Formula & System & Functional & Remark & Quadrupole coupling C_Q of ¹⁷O [MHz] \\
\hline
InGaZnO4 (amorphous) & O atom (bonded to 1 In, 1 Ga and 1 Zn; 3.30 Å from the defect) at an O vacancy holding two H (charge +2; as one H on metal and a hydroxyl; the missing O was bonded to 2 In and 1 Ga; nearest metals Ga at 1.8 Å, In at 2.1 Å, In at 3.0 Å, Ga at 3.7 Å and Ga at 3.7 Å) & LAK on r²SCAN geometries & such values missed their lab check; a learned potential made the glass & 4.50 \\